Computed values

* α-cristobalite SiO₂(101) surface with 4.9 single silanol groups per nm², gain peak (mostly the symmetric C-H stretch of CH3 bonded to N; the higher in wavenumber of 2 such) in the infrared difference spectrum (after less before, reacting groups only, field normal to the surface, 20 cm-1 line width) of the step O-H* + SiMe2(NMe2)2 → O-SiMe(NMe2)2* + CH4, 1.6 nm² supercell: r2SCAN+rVV10 (remark: not checked against measurements; the product may have lower forms) gain in integrated IR intensity per cell, taken as that of one line of matching height 23 km/mol